DFT results

## monoclinic Hf$_{4}$Se$_{10}$Ta (C2/m), neutral interstitial copper, 30 atoms/cell
rVV10 results
remark: doubtful: the cells may differ in a second way, such as a distortion that only some of them made, so their differences needn't come from the stated change
mean density of states in a window of roughly ±0.4 eV centred on E$_{F}$: 0.269 states/eV per atom

## hexagonal tin ditelluride (P6$_{3}$mc), tin-site bismuth, 1 of 8 replaced
DFT-LDA results
mean density of states in a window of roughly ±0.4 eV centred on E$_{F}$: 0.588 states/eV per atom

## AgCuNiSn (R-3m), neutral Ni vacancy, 32-atom cell
HSE06 hybrid DFT results
mean density of states in a window of roughly ±0.4 eV centred on E$_{F}$: 0.306 states/eV per atom

## orthorhombic Mo$_{11}$W (Immm)
HSEsol results
mean density of states in a window of roughly ±0.4 eV centred on E$_{F}$: 0.446 states/eV per atom

## tetragonal BaRh$_{4}$Si$_{4}$ (I4/m), silicon-site germanium, 1 of 12 replaced
DFT (PBEsol) results
mean density of states in a window of roughly ±0.4 eV centred on E$_{F}$: 0.358 states/eV per atom

## cubic ordered Ba$_{0.5}$Sr$_{0.25}$Ca$_{0.25}$ (F$\bar{4}$3m), calcium-site zirconium, 1 of 8 replaced
r²SCAN+SOC results
mean density of states in a window of roughly ±0.4 eV centred on E$_{F}$: 1.415 states/eV per atom

## rhombohedral Au$_{4}$CuGa$_{2}$Sr (R$\bar{3}$m)
SOGGA results
mean density of states in a window of roughly ±0.4 eV centred on E$_{F}$: 0.350 states/eV per atom

## cubic FeO$_{4}$V$_{2}$ (Fd$\bar{3}$m)
r2SCAN meta-GGA results
mean density of states in a window of roughly ±0.4 eV centred on E$_{F}$: 0.569 states/eV per atom
largest local spin magnetic moment μ$_{spin}$: 3.604 μB

## orthorhombic Ca$_{2}$NSrZn (Pmmm), nitrogen-site oxygen, 1 of 6 replaced
HSE06 hybrid DFT results
mean density of states in a window of roughly ±0.4 eV centred on E$_{F}$: 0.515 states/eV per atom

## orthorhombic Al$_{3}$CuGa$_{4}$La$_{2}$ (C222), aluminum-site iron (5-fold site), 1 of 9 replaced
DFT (PBEsol) results
mean density of states in a window of roughly ±0.4 eV centred on E$_{F}$: 0.393 states/eV per atom
degree of spin polarisation around E$_{F}$: -15.47 %
total magnetic moment per cell: 1.241 μB
largest local spin magnetic moment μ$_{spin}$: 1.270 μB

## GdAuCu4 (F-43m), neutral C interstitial, 24-atom cell
HSEsol results
mean density of states in a window of roughly ±0.4 eV centred on E$_{F}$: 0.307 states/eV per atom
degree of spin polarisation around E$_{F}$: -8.36 %
total magnetic moment per cell: 28.97 μB
largest local spin magnetic moment μ$_{spin}$: 7.091 μB

## orthorhombic CaCu$_{2}$O$_{3}$ (Pmmn), calcium-site palladium, 1 of 8 replaced
HSE06 hybrid DFT results
remark: doubtful: the cells may differ in a second way, such as a distortion that only some of them made, so their differences needn't come from the stated change
mean density of states in a window of roughly ±0.4 eV centred on E$_{F}$: 0.143 states/eV per atom

## hexagonal Ge$_{2}$IrTi$_{6}$ (P$\bar{6}$2m), neutral germanium vacancy, 27 atoms/cell
HSEsol results
mean density of states in a window of roughly ±0.4 eV centred on E$_{F}$: 0.794 states/eV per atom

## orthorhombic AlCo$_{5}$MoTa (Amm2), neutral cobalt vacancy (site 3 of 3), 32 atoms/cell
r²SCAN+rVV10 results
mean density of states in a window of roughly ±0.4 eV centred on E$_{F}$: 0.761 states/eV per atom

## rhombohedral In$_{3}$MnS$_{8}$Zn$_{2}$ (R$\bar{3}$m)
OFR2 results
mean density of states in a window of roughly ±0.4 eV centred on E$_{F}$: 0.145 states/eV per atom
degree of spin polarisation around E$_{F}$: 99.32 %
largest local spin magnetic moment μ$_{spin}$: 3.823 μB

## Sr2PtPd3Si4 (C222), Ni substituting for Pd (4-fold site), 1 in 9
DFT (PBEsol) results
mean density of states in a window of roughly ±0.4 eV centred on E$_{F}$: 0.479 states/eV per atom

## cubic NNbTi$_{3}$ (Pm$\bar{3}$m), neutral niobium interstitial, 35 atoms/cell
TM results
mean density of states in a window of roughly ±0.4 eV centred on E$_{F}$: 0.790 states/eV per atom

## hexagonal Ga$_{3}$Mg$_{3}$Pd$_{2}$Rh (P$\bar{6}$2m), magnesium-site lithium, 1 of 9 replaced
HSE06 hybrid DFT results
mean density of states in a window of roughly ±0.4 eV centred on E$_{F}$: 0.335 states/eV per atom

## tetragonal In$_{2}$Pt$_{9}$W (P4/mmm), neutral indium vacancy, 24 atoms/cell
HSE06 hybrid DFT results
mean density of states in a window of roughly ±0.4 eV centred on E$_{F}$: 0.475 states/eV per atom

## tetragonal GeNi$_{2}$Pt$_{2}$Si (P4mm), neutral antisite nickel on the platinum sublattice (next to 1 Ge, 4 Ni, 4 Pt and 4 Si), 24 atoms/cell
DFT (PBEsol) results
mean density of states in a window of roughly ±0.4 eV centred on E$_{F}$: 0.234 states/eV per atom

## orthorhombic dicalcium cuprate (Immm), copper-site aluminum, 1 of 5 replaced
r²SCAN+SOC results
mean density of states in a window of roughly ±0.4 eV centred on E$_{F}$: 0.150 states/eV per atom

## AlCTi$_{2}$ MAX phase, titanium-site vanadium, 1 of 16 replaced
r²SCAN+SOC results
mean density of states in a window of roughly ±0.4 eV centred on E$_{F}$: 0.372 states/eV per atom

## Ta3Ti2VC6 (P-1), Mo substituting for Ta (site 2 of 2), 1 in 6
HSEsol results
mean density of states in a window of roughly ±0.4 eV centred on E$_{F}$: 0.264 states/eV per atom

## rhombohedral PtTe (R$\bar{3}$m), platinum-site magnesium, 3.85% Mg doping
HSE06 hybrid DFT results
remark: doubtful: the k-mesh, or the interpolation on it, may be too coarse
mean density of states in a window of roughly ±0.4 eV centred on E$_{F}$: 0.377 states/eV per atom

## monoclinic Ag$_{6}$SnZn$_{6}$ (C2/m), silver-site cadmium (site 3 of 3), 1 of 12 replaced
DFT (PBEsol) results
mean density of states in a window of roughly ±0.4 eV centred on E$_{F}$: 0.252 states/eV per atom

## L12 Pt3Ag (Pm-3m), Ga substituting for Pt, 3.7% Ga
DFT-LDA results
mean density of states in a window of roughly ±0.4 eV centred on E$_{F}$: 0.837 states/eV per atom

## orthorhombic CuLaO$_{3}$ (Imma), neutral oxygen vacancy (6-fold site), 40 atoms/cell
HSE06 hybrid DFT results
mean density of states in a window of roughly ±0.4 eV centred on E$_{F}$: 0.187 states/eV per atom

## Bi2Te3-type indium(III) telluride, indium-site gold, 7.14% Au doping
r²SCAN+D3(BJ)-ATM results
mean density of states in a window of roughly ±0.4 eV centred on E$_{F}$: 0.332 states/eV per atom

## orthorhombic As$_{2}$S$_{2}$Ti$_{7}$ (Imm2), sulfur-site selenium, 1 of 6 replaced
rMS-RPBEl results
mean density of states in a window of roughly ±0.4 eV centred on E$_{F}$: 0.634 states/eV per atom

## SnGe8C (Cm), neutral Ge vacancy (site 5 of 8), 30-atom cell
r2SCAN meta-GGA results
remark: doubtful: the cells may differ in a second way, such as a distortion that only some of them made, so their differences needn't come from the stated change
mean density of states in a window of roughly ±0.4 eV centred on E$_{F}$: 0.206 states/eV per atom

## La2Ag3Cu2 (C2/m), Au substituting for Ag (11-fold site), 1 in 12
r²SCAN+SOC results
mean density of states in a window of roughly ±0.4 eV centred on E$_{F}$: 0.588 states/eV per atom

## orthorhombic CoCsS$_{2}$ (Immm)
r2SCAN meta-GGA results
mean density of states in a window of roughly ±0.4 eV centred on E$_{F}$: 0.377 states/eV per atom
degree of spin polarisation around E$_{F}$: 47.64 %
largest local spin magnetic moment μ$_{spin}$: 2.539 μB